## Ruddlesden-Popper Ba2TiO4, stress-free
HSE06 on r2SCAN+rVV10 geometries results
remark: not checked against measurements
energy relative to 1 perovskite BaTiO3 + 1 rock-salt BaO: -360.5 meV per formula unit